| formula | symmetry | functional | result |
|---|---|---|---|
| HfNb3Mn4 | P4/mmm | DFT-r2SCAN | unscreened plasma energy of free electrons 5.20 eV; lowest plasmon 11.45 eV; sunlight absorbed by an opaque piece 41 %; daylight through a 10 nm film 9 %; width of hyperbolic range 0.00 eV; mean interband ε2 from 800 to 2500 nm 16 |
| PdRhMg4 | P4/mmm, no. 123 | DFT-r2SCAN | unscreened plasma energy of free electrons 5.68 eV; least unscreened plasma energy over polarisations 5.45 eV; lowest plasmon 10.52 eV; plasmonic quality −ε1/ε2 at 633 nm 1.2; sunlight absorbed by an opaque piece 33 %; daylight through a 10 nm film 43 % |
| In2Pt3PdTe6 | P-3m1, no. 164 | r2SCAN+rVV10 | unscreened plasma energy of free electrons 3.37 eV; least unscreened plasma energy over polarisations 2.62 eV; lowest plasmon 16.92 eV; sunlight absorbed by an opaque piece 42 %; daylight through a 10 nm film 19 %; width of hyperbolic range 0.00 eV |
| Ag2Cu3Pd2 | C2/m, no. 12 | DFT-r2SCAN | unscreened plasma energy of free electrons 6.17 eV; least unscreened plasma energy over polarisations 5.37 eV; plasmonic quality −ε1/ε2 at 633 nm 0.62; sunlight absorbed by an opaque piece 32 %; daylight through a 10 nm film 33 %; width of hyperbolic range 0.00 eV |
| Nd2Ni7P4 | Pmn21 | DFT-r2SCAN | unscreened plasma energy of free electrons 2.03 eV; least unscreened plasma energy over polarisations 1.70 eV; lowest plasmon 17.66 eV; plasmonic quality −ε1/ε2 at 633 nm 0.03; sunlight absorbed by an opaque piece 47 %; daylight through a 10 nm film 34 % |
| Sc2GeSb | Cmcm, no. 63 | DFT-r2SCAN | unscreened plasma energy of free electrons 2.61 eV; least unscreened plasma energy over polarisations 1.75 eV; lowest plasmon 15.93 eV; sunlight absorbed by an opaque piece 52 %; daylight through a 10 nm film 26 %; width of hyperbolic range 0.00 eV |
| Cu3PdY2 | Fmmm, no. 69 | DFT-r2SCAN | unscreened plasma energy of free electrons 4.75 eV; least unscreened plasma energy over polarisations 4.04 eV; lowest plasmon 11.86 eV; plasmonic quality −ε1/ε2 at 633 nm 0.98; sunlight absorbed by an opaque piece 34 %; daylight through a 10 nm film 42 % |
| AuLa4PTe2 | P2/m, no. 10 | r2SCAN+rVV10 | unscreened plasma energy of free electrons 2.14 eV; least unscreened plasma energy over polarisations 1.91 eV; lowest plasmon 10.92 eV; sunlight absorbed by an opaque piece 62 %; daylight through a 10 nm film 63 %; width of hyperbolic range 0.00 eV |
| Al7Ag2Ba3 | R-3m, no. 166 | DFT-r2SCAN | unscreened plasma energy of free electrons 4.20 eV; least unscreened plasma energy over polarisations 3.97 eV; lowest plasmon 11.05 eV; plasmonic quality −ε1/ε2 at 633 nm 0.23; sunlight absorbed by an opaque piece 37 %; daylight through a 10 nm film 22 % |
| In2Ni3S2 | R-3m, no. 166 | DFT-r2SCAN | unscreened plasma energy of free electrons 3.23 eV; least unscreened plasma energy over polarisations 2.37 eV; sunlight absorbed by an opaque piece 52 %; daylight through a 10 nm film 36 %; mean interband ε2 from 800 to 2500 nm 18 |
| CuPdRhFe | F-43m, no. 216 | DFT-r2SCAN | unscreened plasma energy of free electrons 4.97 eV; lowest plasmon 7.94 eV; plasmonic quality −ε1/ε2 at 633 nm 0.05; sunlight absorbed by an opaque piece 36 %; daylight through a 10 nm film 13 %; mean interband ε2 from 800 to 2500 nm 36 |
| ScRh3Si7 | R-3c | DFT-r2SCAN | unscreened plasma energy of free electrons 1.74 eV; least unscreened plasma energy over polarisations 1.19 eV; lowest plasmon 20.55 eV; sunlight absorbed by an opaque piece 50 %; daylight through a 10 nm film 20 %; width of hyperbolic range 0.00 eV |
| AuCu2Pd5 | I4/mmm, no. 139 | DFT-r2SCAN | unscreened plasma energy of free electrons 5.88 eV; least unscreened plasma energy over polarisations 5.74 eV; plasmonic quality −ε1/ε2 at 633 nm 0.70; sunlight absorbed by an opaque piece 29 %; daylight through a 10 nm film 26 %; width of hyperbolic range 0.00 eV |
| Ni2Y3Ge3 | Cmcm, no. 63 | DFT-r2SCAN | unscreened plasma energy of free electrons 2.68 eV; least unscreened plasma energy over polarisations 2.14 eV; lowest plasmon 15.59 eV; sunlight absorbed by an opaque piece 51 %; daylight through a 10 nm film 30 %; width of hyperbolic range 0.00 eV |
| InAuPdTi | F-43m, no. 216 | DFT-r2SCAN | unscreened plasma energy of free electrons 4.31 eV; lowest plasmon 11.65 eV; sunlight absorbed by an opaque piece 49 %; daylight through a 10 nm film 27 %; mean interband ε2 from 800 to 2500 nm 27 |
| SnRh5Sc2Ge2 | P4/mbm, no. 127 | DFT-r2SCAN | unscreened plasma energy of free electrons 3.81 eV; least unscreened plasma energy over polarisations 1.91 eV; lowest plasmon 18.31 eV; sunlight absorbed by an opaque piece 45 %; daylight through a 10 nm film 25 %; width of hyperbolic range 0.00 eV |
| Y2Ni6B | R-3m | DFT-r2SCAN | unscreened plasma energy of free electrons 2.86 eV; least unscreened plasma energy over polarisations 2.59 eV; lowest plasmon 13.91 eV; sunlight absorbed by an opaque piece 43 %; daylight through a 10 nm film 20 %; width of hyperbolic range 0.00 eV |
| Pd3Cu2Ga4 | C2/m | DFT-r2SCAN | unscreened plasma energy of free electrons 5.77 eV; least unscreened plasma energy over polarisations 5.05 eV; lowest plasmon 14.75 eV; plasmonic quality −ε1/ε2 at 633 nm 0.83; sunlight absorbed by an opaque piece 31 %; daylight through a 10 nm film 33 % |
| Rh2NbTa5 | P-4m2, no. 115 | DFT-r2SCAN | unscreened plasma energy of free electrons 3.74 eV; lowest plasmon 10.44 eV; plasmonic quality −ε1/ε2 at 633 nm 0.06; sunlight absorbed by an opaque piece 34 %; daylight through a 10 nm film 10 %; width of hyperbolic range 0.00 eV |
| In2Hf2C | R-3m, no. 166 | DFT-r2SCAN | unscreened plasma energy of free electrons 4.94 eV; least unscreened plasma energy over polarisations 2.38 eV; lowest plasmon 14.10 eV; sunlight absorbed by an opaque piece 44 %; daylight through a 10 nm film 24 %; width of hyperbolic range 0.00 eV |
| La2SbO | P4/nmm, no. 129 | r2SCAN+rVV10 | unscreened plasma energy of free electrons 3.28 eV; least unscreened plasma energy over polarisations 1.29 eV; lowest plasmon 11.64 eV; sunlight absorbed by an opaque piece 65 %; daylight through a 10 nm film 53 %; width of hyperbolic range 0.40 eV |
| SnGaCa2 | Amm2, no. 38 | DFT-r2SCAN | unscreened plasma energy of free electrons 2.57 eV; least unscreened plasma energy over polarisations 1.37 eV; lowest plasmon 12.38 eV; interband onset 0.33 eV; sunlight absorbed by an opaque piece 54 %; daylight through a 10 nm film 28 % |
| Y6Ni2Rh | Immm | DFT-r2SCAN | unscreened plasma energy of free electrons 1.73 eV; least unscreened plasma energy over polarisations 1.51 eV; lowest plasmon 12.36 eV; plasmonic quality −ε1/ε2 at 633 nm 0.06; sunlight absorbed by an opaque piece 44 %; daylight through a 10 nm film 24 % |
| Ag6YCa | C2/m, no. 12 | DFT-r2SCAN | unscreened plasma energy of free electrons 4.95 eV; least unscreened plasma energy over polarisations 4.57 eV; lowest plasmon 9.76 eV; plasmonic quality −ε1/ε2 at 633 nm 1.0; sunlight absorbed by an opaque piece 30 %; daylight through a 10 nm film 45 % |
| Al4Au3PdLa2 | P-4m2, no. 115 | DFT-r2SCAN | unscreened plasma energy of free electrons 4.21 eV; least unscreened plasma energy over polarisations 2.45 eV; lowest plasmon 12.35 eV; plasmonic quality −ε1/ε2 at 633 nm 0.36; sunlight absorbed by an opaque piece 38 %; daylight through a 10 nm film 32 % |
| Heusler SnAg2Li | Fm-3m, no. 225 | DFT-r2SCAN | unscreened plasma energy of free electrons 7.11 eV; lowest plasmon 1.89 eV; width of clear window above plasmon 0.00 eV; sunlight absorbed by an opaque piece 32 %; daylight through a 10 nm film 40 %; mean interband ε2 from 800 to 2500 nm 11 |
| Al2Ga9Zn | P4/mmm, no. 123 | DFT-r2SCAN | unscreened plasma energy of free electrons 11.37 eV; least unscreened plasma energy over polarisations 11.03 eV; lowest plasmon 13.93 eV; plasmonic quality −ε1/ε2 at 633 nm 2.8; sunlight absorbed by an opaque piece 6 %; daylight through a 10 nm film 9 % |
| In3AgZr4 | I4/mmm, no. 139 | DFT-r2SCAN | unscreened plasma energy of free electrons 3.96 eV; least unscreened plasma energy over polarisations 2.81 eV; lowest plasmon 13.91 eV; sunlight absorbed by an opaque piece 45 %; daylight through a 10 nm film 31 %; width of hyperbolic range 0.00 eV |
| Ir3Ni | C2/m, no. 12 | DFT-r2SCAN | unscreened plasma energy of free electrons 6.47 eV; least unscreened plasma energy over polarisations 4.31 eV; plasmonic quality −ε1/ε2 at 633 nm 0.69; sunlight absorbed by an opaque piece 22 %; daylight through a 10 nm film 10 %; width of hyperbolic range 0.00 eV |
| GaZn2Cu9 | P4/mmm, no. 123 | DFT-r2SCAN | unscreened plasma energy of free electrons 8.35 eV; least unscreened plasma energy over polarisations 8.15 eV; lowest plasmon 12.29 eV; plasmonic quality −ε1/ε2 at 633 nm 3.1; sunlight absorbed by an opaque piece 18 %; daylight through a 10 nm film 46 % |
| La4YMg | P4/mmm | DFT-r2SCAN | unscreened plasma energy of free electrons 3.20 eV; least unscreened plasma energy over polarisations 2.48 eV; lowest plasmon 10.32 eV; plasmonic quality −ε1/ε2 at 633 nm 0.43; sunlight absorbed by an opaque piece 34 %; daylight through a 10 nm film 23 % |
| Ga12Ir6Ba | R-3m, no. 166 | DFT-r2SCAN | unscreened plasma energy of free electrons 3.41 eV; least unscreened plasma energy over polarisations 2.93 eV; lowest plasmon 15.20 eV; sunlight absorbed by an opaque piece 48 %; daylight through a 10 nm film 25 %; width of hyperbolic range 0.00 eV |